First-principles data

GGA-PBEsol predicts that tetragonal ordered Sn0.625Ge0.375O (space group I4mm) (in the Pb5Ge3O8 lattice) has a hole effective mass (harmonic mean over directions) of 1.188 mₑ and a median optical excitation energy of 4.351 eV.
optB88-vdW gives orthorhombic AgCuCoSn (space group Pmmm) (shear strain of +4.5% between the [010] and [100] directions) a lowest zone-centre optic mode frequency (negative when imaginary) of 52.56 cm⁻¹.
r2SCAN meta-GGA gives rhombohedral ScTlSe2 (space group R-3m) a modulus of rigidity (Hill average) of 28.22 GPa, an E_VRH of 70.83 GPa, an elastic stiffness c11 of 87.36 GPa, an elastic stiffness c12 of 25.31 GPa and an elastic stiffness c13 of 30.18 GPa.
PET-OMat-S (machine-learned potential) gives monoclinic Y5ScSb6 (space group C2/m) (biaxially strained by +1.5% in the (001) plane, cell otherwise fixed) a total energy per atom referenced to zero strain of 5.259 meV per atom and a mean biaxial stress (tension positive) of 1.854 GPa.
DFT-LDA gives Zr2FeN (space group P63/mmc) a computed band gap of 0.00 eV.
TASK predicts that monoclinic PdNiGe2 (space group P2_1/m) (-2.4% strain applied along the [001] axis) has an average DOS within approximately ±0.2 eV of the Fermi level of 0.292 states/eV per atom.
mBJ gives MnGeO2 (space group Cmc21) a magnetic moment of 0.00 μ_B/atom.
DD-r²SCANH predicts that monoclinic P4S9 (space group P2_1/c) (-1% strain applied along the [100] axis) has a computed direct band gap of 4.168 eV.